{"compound": "monoclinic Ta3W", "space_group": "Cm", "method": "r2SCAN meta-GGA", "stiffness coefficient c46 [GPa]": -0.6}
{"compound": "orthorhombic Sr4CaMg3", "space_group": "Pmmm", "method": "r2SCAN meta-GGA", "stiffness coefficient c11 [GPa]": 23.3, "stiffness coefficient c12 [GPa]": 13.9, "stiffness coefficient c13 [GPa]": 17.3, "stiffness coefficient c22 [GPa]": 35.6, "stiffness coefficient c23 [GPa]": 2.7, "stiffness coefficient c33 [GPa]": 34.9}
{"compound": "cubic Sc6Zn2ON", "space_group": "Fm-3m", "method": "r2SCAN meta-GGA", "stiffness coefficient c11 [GPa]": 228, "stiffness coefficient c12 [GPa]": 51.7, "stiffness coefficient c44 [GPa]": 88.5}
{"compound": "Pt2MnGa", "space_group": "I4/mmm", "method": "r2SCAN meta-GGA", "stiffness coefficient c11 [GPa]": 227, "stiffness coefficient c12 [GPa]": 196, "stiffness coefficient c13 [GPa]": 148, "stiffness coefficient c33 [GPa]": 278, "stiffness coefficient c44 [GPa]": 74.1, "stiffness coefficient c66 [GPa]": 128}
{"compound": "orthorhombic BaMgTe2O7", "space_group": "Ama2", "method": "r2SCAN meta-GGA", "stiffness coefficient c11 [GPa]": 233, "stiffness coefficient c12 [GPa]": 53.1, "stiffness coefficient c13 [GPa]": 53.9, "stiffness coefficient c22 [GPa]": 95.2, "stiffness coefficient c23 [GPa]": 29.7, "stiffness coefficient c33 [GPa]": 241}
{"compound": "orthorhombic Rh4Pt", "space_group": "Immm", "method": "r2SCAN meta-GGA", "stiffness coefficient c11 [GPa]": 494, "stiffness coefficient c12 [GPa]": 209, "stiffness coefficient c13 [GPa]": 145, "stiffness coefficient c22 [GPa]": 429, "stiffness coefficient c23 [GPa]": 207, "stiffness coefficient c33 [GPa]": 488}
{"compound": "triclinic TiV5(PO4)6", "space_group": "P1", "method": "r2SCAN+U", "stiffness coefficient c24 [GPa]": -8.6, "stiffness coefficient c25 [GPa]": 1.8, "stiffness coefficient c26 [GPa]": -16.5, "stiffness coefficient c34 [GPa]": -8.2, "stiffness coefficient c35 [GPa]": -16.2, "stiffness coefficient c36 [GPa]": -3.5}
{"compound": "triclinic Sr3LaMn2Ti2O12", "space_group": "P1", "method": "r2SCAN+U", "stiffness coefficient c45 [GPa]": 2.1, "stiffness coefficient c46 [GPa]": 2.7, "stiffness coefficient c56 [GPa]": 1.2}
{"compound": "triclinic C10H16O4", "space_group": "P-1", "method": "r2SCAN+rVV10", "stiffness coefficient c45 [GPa]": 1.6, "stiffness coefficient c46 [GPa]": -1.0, "stiffness coefficient c56 [GPa]": 2.1}
{"compound": "orthorhombic YCuGa2", "space_group": "Cmmm", "method": "r2SCAN meta-GGA", "stiffness coefficient c11 [GPa]": 188, "stiffness coefficient c12 [GPa]": 68.4, "stiffness coefficient c13 [GPa]": 39.8, "stiffness coefficient c22 [GPa]": 158, "stiffness coefficient c23 [GPa]": 82.1, "stiffness coefficient c33 [GPa]": 138}
{"compound": "Y4ScAs5", "space_group": "I4/m", "method": "r2SCAN meta-GGA", "stiffness coefficient c16 [GPa]": 16.6}
{"compound": "rhombohedral SrLaPSe", "space_group": "R3m", "method": "r2SCAN+rVV10", "stiffness coefficient c11 [GPa]": 109, "stiffness coefficient c12 [GPa]": 31.2, "stiffness coefficient c13 [GPa]": 38.5, "stiffness coefficient c33 [GPa]": 93.5, "stiffness coefficient c44 [GPa]": 44.6, "stiffness coefficient c14 [GPa]": 12.7}
{"compound": "monoclinic NbWSi4", "space_group": "C2/m", "method": "r2SCAN meta-GGA", "stiffness coefficient c46 [GPa]": 0.1}
{"compound": "orthorhombic scandium monogermanide (ScGe)", "space_group": "Pnma", "method": "r2SCAN meta-GGA", "stiffness coefficient c11 [GPa]": 168, "stiffness coefficient c12 [GPa]": 68.2, "stiffness coefficient c13 [GPa]": 50.0, "stiffness coefficient c22 [GPa]": 193, "stiffness coefficient c23 [GPa]": 38.8, "stiffness coefficient c33 [GPa]": 203}
{"compound": "Ba2NdMoO6", "space_group": "C2/m", "method": "r2SCAN+U", "stiffness coefficient c46 [GPa]": 5.0}
{"compound": "monoclinic C12H8CuN10", "space_group": "P2_1/c", "method": "r2SCAN+rVV10", "stiffness coefficient c11 [GPa]": 18.9, "stiffness coefficient c12 [GPa]": 17.3, "stiffness coefficient c13 [GPa]": 12.8, "stiffness coefficient c22 [GPa]": 22.0, "stiffness coefficient c23 [GPa]": 17.5, "stiffness coefficient c33 [GPa]": 38.5}
{"compound": "tetragonal CaLaMg2Ni", "space_group": "P4/mmm", "method": "r2SCAN meta-GGA", "stiffness coefficient c11 [GPa]": 76.0, "stiffness coefficient c12 [GPa]": 12.4, "stiffness coefficient c13 [GPa]": 19.9, "stiffness coefficient c33 [GPa]": 113, "stiffness coefficient c44 [GPa]": 21.2, "stiffness coefficient c66 [GPa]": 12.9}
{"compound": "tetragonal Ca4GeS5", "space_group": "I4", "method": "r2SCAN meta-GGA", "stiffness coefficient c11 [GPa]": 124, "stiffness coefficient c12 [GPa]": 29.5, "stiffness coefficient c13 [GPa]": 20.1, "stiffness coefficient c33 [GPa]": 129, "stiffness coefficient c44 [GPa]": 26.4, "stiffness coefficient c66 [GPa]": 39.8}
{"compound": "monoclinic RbBa2ReN4", "space_group": "P2_1", "method": "r2SCAN meta-GGA", "stiffness coefficient c11 [GPa]": 91.2, "stiffness coefficient c12 [GPa]": 27.0, "stiffness coefficient c13 [GPa]": 44.3, "stiffness coefficient c22 [GPa]": 68.0, "stiffness coefficient c23 [GPa]": 41.3, "stiffness coefficient c33 [GPa]": 87.5}
{"compound": "orthorhombic Ir4ZnAl3", "space_group": "Pmmm", "method": "r2SCAN meta-GGA", "stiffness coefficient c44 [GPa]": 116, "stiffness coefficient c55 [GPa]": 141, "stiffness coefficient c66 [GPa]": 142}
{"compound": "MgIn2F8", "space_group": "C2/m", "method": "r2SCAN meta-GGA", "stiffness coefficient c44 [GPa]": 32.1, "stiffness coefficient c55 [GPa]": 74.0, "stiffness coefficient c66 [GPa]": 33.8, "stiffness coefficient c15 [GPa]": -51.9, "stiffness coefficient c25 [GPa]": 19.4, "stiffness coefficient c35 [GPa]": -5.2}
{"compound": "tetragonal Mn2Co2IrPdAl2", "space_group": "P-4m2", "method": "r2SCAN meta-GGA", "stiffness coefficient c11 [GPa]": 333, "stiffness coefficient c12 [GPa]": 66.6, "stiffness coefficient c13 [GPa]": 141, "stiffness coefficient c33 [GPa]": 260, "stiffness coefficient c44 [GPa]": 130, "stiffness coefficient c66 [GPa]": 53.6}
{"compound": "orthorhombic ZrCoAs", "space_group": "Pnma", "method": "r2SCAN meta-GGA", "stiffness coefficient c11 [GPa]": 277, "stiffness coefficient c12 [GPa]": 101, "stiffness coefficient c13 [GPa]": 112, "stiffness coefficient c22 [GPa]": 257, "stiffness coefficient c23 [GPa]": 133, "stiffness coefficient c33 [GPa]": 299}
{"compound": "monoclinic Ba3Pd4Sn2", "space_group": "C2/m", "method": "r2SCAN meta-GGA", "stiffness coefficient c46 [GPa]": 2.3}